First-principles data

When TbRhZn (Pnma, no. 62) is calculated with r2SCAN meta-GGA, the interband ε2 (0.5 eV) is 71, the interband ε2 (0.75 eV) is 42, the interband ε2 (1 eV) is 35, the interband ε2 (1.25 eV) is 28, the interband ε2 (1.5 eV) is 24 and the interband ε2 (2 eV) is 22.
When KLu(SO₄)₂ (R-3, no. 148) is calculated with r2SCAN meta-GGA, the electrons per atom (filled shells, K 3p) is 6.0, the band centre from the valence band top (filled shells, K 3p) is -10.72 eV, the electrons per atom (filled shells, Lu 5d) is 1.1, the band centre from the valence band top (filled shells, Lu 5d) is -4.17 eV, the electrons per atom (filled shells, Lu 4f) is 14 and the band centre from the valence band top (filled shells, Lu 4f) is -1.80 eV.
When Y₆GaAs₂ (P-62m, no. 189) is calculated with r2SCAN+rVV10, the nearest neighbours (Y–Ga) is 2.91 Å and the nearest neighbours (Y–As) is 2.99 Å.
When BaIrGe (P2₁3, no. 198) is calculated with r2SCAN meta-GGA, the quadrupole coupling size (Ge) is 59.0 MHz and the highest NQR line (Ge) is 9.83 MHz.